First-principles data

Formula & Symmetry & Case & Functional & Remark & Result \\
\hline
Mg adatom on Al(110) & - & - & RPBE & the same calculation in r2SCAN+rVV10 missed its lab check on barriers & lowest hopping diffusion barrier 0.300 eV; surface migration energy by the hopping mechanism, second easiest direction 0.613 eV; E$_a$ (exchange mechanism, adatom with surface atom) 0.260 eV \\
In/1T-ZrS$_2$ monolayer (single adatom) & - & - & rev-vdW-DF2 & the same calculation in r2SCAN+rVV10 missed its lab check on metal adatoms & E$_{ads}$ (vs. isolated atom, negative = bound) -2.552 eV \\
NbN (niobium nitride) & P-6m2, #187 & cadmium diffusing by the vacancy mechanism, substituting for N, as a complex with a vacant N site & DFT-r2SCAN & a structure wasn't relaxed in its final electronic state & net Bader charge of the Cd atom in the transition state -0.39 e; Cd magnetic moment at the saddle point 0 μB; relaxation volume at the saddle point 19.9 Å3; shortest Cd-N interatomic distance at the saddle point 2.15 Å; shortest Cd-Nb interatomic distance at the saddle point 2.39 Å \\
interstitial C at the (101) twin boundary in MnP-type NiSi & - & most stable interstitial site that displaces no host atom, one solute atom per 1.01 nm² & DFT-r2SCAN & not checked against measurements & segregation energy relative to an interstitial site in bulk NiSi (negative = favourable) -1.35 eV \\
substrate-free cubic CeO$_2$ film (Fm-3m fluorite phase, (100) orientation, 6 cation layers) & - & 1 HCl adsorbed on each surface per 29 Å² cell & r²SCAN+rVV10 & not checked against measurements & effective coordination number (ECoN) of cation layer 1, counted from the surface (average of the two surfaces) 6.5; effective coordination number (ECoN) of cation layer 2, counted from the surface (average of the two surfaces) 7.8; effective coordination number (ECoN) of cation layer 3, counted from the surface (average of the two surfaces) 8.0 \\
baddeleyite-type hafnium oxide & - & pair made of a sulfur-for-oxygen substitution and a tungsten-for-hafnium substitution, charge +2, on the O site with 3 Hf at 2.04 to 2.14 Å, atom: Hf with 6 O at 2.03 to 2.26 Å and 1 S at 2.58 Å, 2.6 Å from the defect & r²SCAN ΔSCF & such values missed their lab check, which had only other elements; the frozen core may make Hf's shifts 10 to 20% too large & Hf 4f core-level shift relative to the perfect crystal 0.35 eV; initial-state term of ΔE$_B$(Hf 4f) (defective minus perfect crystal) 0.51 eV; final-state term of the Hf 4f CLS (referenced to the defect-free bulk) -0.16 eV \\
hydrogenated amorphous silicon, with 10% H (modelled as H12Si108) & - & reaction Si-Si + HBr → Si-Br + H-Si of one molecule with one Si-Si bond, at one 2.33 Å bond picked for a low transition state, with the attacked Si bonded to 4 Si, and the leaving Si to 4 Si at angles of 89°, 111° and 134° to the bond & r²SCAN+rVV10 & a learned potential made the glass; some cells of the glass have a lower form & zero-point correction ΔE$_{ZPE}$ for the intact molecule adjacent to the bond before reaction (vs. isolated molecule and pristine glass) 0.01 eV \\
vacancy on the Ga site near the interface of Al$_2$O$_3$ and As-terminated In$_{0.5}$Ga$_{0.5}$As (001) & - & d = 5.4 Å from interface 2 into In$_{0.5}$Ga$_{0.5}$As, bottom As-terminated (001) face of In$_{0.5}$Ga$_{0.5}$As facing Al$_2$O$_3$, 4-fold As coordination & HISS & one site in one model; a metastable level in HSE06; the defect moves or rebonds away from this site; includes a wider rearrangement of the stack; the same calculation in HSE06 missed its lab check & trap energy E$_T$ − E$_V$ for the 0/-1 transition, with respect to the In$_{0.5}$Ga$_{0.5}$As valence band 0.36 eV \\
monoclinic zirconia & - & tantalum-for-zirconium substitution, charge 0, spin 1/2, about C1 symmetry, nucleus: O with 1 Ta at 2.12 Å and 3 Zr at 2.16 to 2.27 Å, 2.12 Å from the atom with the most spin & PBEsol on HSE06 geometries & the sign means little, as η is near 1 & quadrupolar coupling constant χ of oxygen-17 1.00 MHz \\
h-boron nitride & - & pair made of an aluminum-for-boron substitution and the nitrogen vacancy, at the measured lattice, charge +1, atom: B with 2 N at 1.40 to 1.43 Å, 1.5 Å from the defect & HSE06 ΔSCF on r²SCAN geometries & such values missed their lab check, which had only other elements & B 1s core-level shift relative to the perfect crystal 1.38 eV \\
H-terminated InN(000-1) & - & reaction GaCl3(g) + H* → GaCl2* + HCl(g) (exchange with a surface group; the molecule's Cl atom bonds to the surface group's H atom, and the rest of the molecule stays on the surface) at a surface N atom, 75% H coverage of the top-layer atoms, lateral cell area 1.30 nm² & RPBE//r²SCAN+rVV10 & not checked against measurements & adsorption energy before reaction (negative if bound) -2.05 eV; reaction energy with both reactants and products at infinite separation 0.43 eV; E$_{rxn}$ with the gaseous product still adsorbed, relative to the separated reactants 0.40 eV; energy of desorption of the gaseous product 0.04 eV \\
an O vacancy with 2 N in place of 2 O beside it near the interface of orthorhombic Hf0.5Zr0.5O2(100) on amorphous SiO2 & - & 0.7 Å into the orthorhombic Hf0.5Zr0.5O2 from interface 1 & DFT-r2SCAN & one site in one model; involves a charge at which two N have bonded as N2 or its anion; the defect moves or rebonds away from this site; includes a wider rearrangement of the stack; its depth differs with its charge; the same calculation in HSE06 missed its lab check & ε(+6/+4) − E$_{VBM}$ (orthorhombic Hf$_{0.5}$Zr$_{0.5}$O$_2$) 0.78 eV \\
interfacial Ge at coincident Ru(0001)/TaN(0001) (WC type, Ta-terminated) & - & areal solute density 1/1.01 nm⁻², commensurate 16:13 surface cells, θ = 13.9°, ε(TaN) = 2.2%, 2.2% & DFT-PBEsol & the same calculation in r2SCAN missed its lab check; an idealized interface, with no sites tried inside the TaN; the conductor would break within itself first & Rice-Wang strengthening energy per solute atom (positive = strengthening, negative = embrittling), solute remaining on the TaN surface -0.65 eV \\
Nb3Al & Pm-3n & free-standing 0.98 nm thick (100) film, 7 atomic layers, both faces Al/Nb-terminated & RPBE on rescaled r²SCAN geometries & functionals differ widely on its moments & g(E$_F$), electronic density of states per atom at the Fermi level 1.33 states/(eV atom) \\
Ru(0001) with a terrace I density of 1.0 per nm² & - & etch step *Ru + *I → RuI(g) (the Ru is an adatom, and takes I from the terrace), 1.01 nm² surface cell & r²SCAN+rVV10 & the saddle covers only part of the step & ΔZPE of the barrier 0.00 eV \\
a-GaZnO (Ga:Zn = 2:1) & - & O atom (bonded to 2 Ga and 1 Zn; to 3 Ga and 1 Zn without the defect; 2.32 Å from the defect) at an O vacancy holding one H (charge -1; as H on metal; the missing O was bonded to 3 Ga; nearest metals Ga at 1.2 Å, Ga at 1.8 Å, Ga at 2.8 Å, Ga at 2.9 Å and Zn at 3.5 Å) & DFT-r2SCAN & not checked against measurements; a learned potential made the glass; metals trap two of the electrons; without the cell's charged background, about 0.2 eV higher per unit of positive charge; with the core hole its sign may differ & initial-state O 1s core-level shift (CLS) from the mean O binding energy in the defect-free film 0.10 eV; initial-state contribution to the O 1s binding energy shift, referenced to the same atom with no defect present 0.08 eV \\
Co (cobalt) & P6$_3$/mmc, #194 & [-12-10]-oriented step edge, as found on vicinal surfaces inclined toward (0001), on the (10-11) face, (20-23) vicinal slab, no reconstruction, step height 1 layer, terrace width 10.0 Å, short first interlayer spacing on the terrace, second-lowest-energy step-edge termination (PBEsol), minimum coordination number 7 at Co & DFT-PBEsol & such dipoles came out smaller than the few measured ones & electric dipole moment of one repeat length of step (positive for work function change ΔΦ < 0) 0.121 D \\
N(CH$_3$)$_3$ adsorbate on Al/Cu-terminated θ-phase CuAl$_2$(101) & - & - & RPBE//rev-vdW-DF2 & the same calculation in rev-vdW-DF2 missed its lab check & E$_{ad}$ (negative = bound) -0.23 eV; formation energy referenced to gas-phase CH$_4$, NH$_3$ and H$_2$ 2.94 eV \\
amorphous In-Ga-Zn oxide (In:Ga:Zn = 2:1:3) & - & Zn atom (bonded to 4 O; 3.04 Å from the defect) at interstitial H (charge -1; as H on metal; nearest metals In at 1.8 Å, Zn at 2.4 Å, Zn at 2.5 Å, In at 2.8 Å and Zn at 3.0 Å) & HSE06 on r²SCAN geometries & such values missed their lab check; a learned potential made the glass; usually not the lowest form at this charge & C_Q (e²qQ/h) of ⁶⁷Zn -26.9 MHz \\
a-SnO$_2$ & - & one H2 molecule & r²SCAN on r²SCAN+rVV10 geometries & not checked against measurements; a learned potential made the glass; for the intact gas, which may also react with the glass; in some cells a lower path may be missing & overall permeation barrier along the optimal minimum-energy path (MEP) through the glass, referenced to the isolated gas species (5-cell median) 2.09 eV; median of E$_{TS}$ − E$_{min}$ for diffusion over 5 cells (TS: highest point of the easiest path through the glass, min: lowest-energy site) 1.76 eV \\
aqueous-phase [Hg(C$_2$H$_4$NO$_2$)$_2$] & - & seesaw, singlet, ligand bound by 2 amine N and 2 carboxyl O; ligand, in any protonation state: glycinate & B3LYP-D4/C-PCM with 12 explicit outer waters & - & mean mercury–amine nitrogen bond length 2.130 Å; average Hg–O(carboxyl) bond length 2.578 Å; number of hydrogen bonds donated to outer-sphere water molecules 4; number of H-bonds accepted from outer-shell waters 5 \\
reaction Al(CH3)3(g) + 1/3 [CuCl]3(g) → Cu(s) + Al(CH3)2Cl(g) + CH3(g) & - & - & r²SCAN+rVV10//rev-vdW-DF2 & this method missed its lab check, putting depositions too far uphill & reaction energy without zero-point or thermal corrections 0.05 eV; Gibbs free energy change at 200 °C for gaseous reactants and products each at 1 bar -0.43 eV; Gibbs free energy change at 300 °C for gaseous reactants and products each at 1 bar -0.52 eV; Gibbs free energy change at 400 °C for gaseous reactants and products each at 1 bar -0.61 eV \\
non-crystalline In–Ga–Zn oxide with [In]:[Ga]:[Zn] = 4:1:1 & - & O atom (bonded to 1 In, 1 Ga and 1 Zn; 3.22 Å from the defect) at an O vacancy holding two H (charge 0; as two H on metals; the missing O was bonded to 3 In and 1 Zn; nearest metals In at 2.2 Å, Zn at 2.2 Å, In at 2.3 Å, In at 2.5 Å and Ga at 3.2 Å) & DFT-r2SCAN & such values missed their lab check; a learned potential made the glass & ¹⁷O NMR quadrupolar coupling parameter C_Q 5.07 MHz; asymmetry parameter η of the electric field gradient tensor 0.42 \\
substitutional fluorine impurity (F_O) in low-density (5.24 g cm⁻³) amorphous InGaZnO$_4$ & - & mean over 3 sites with 1 Ga + 1 Zn around the defect's anion & DFT-HSE06 & a learned potential made the glass; not checked against measurements; a lower hop is often missed; one hop doesn't show how mobile it is & lowest energy barrier for one F jump between sites at charge state +1 0.79 eV \\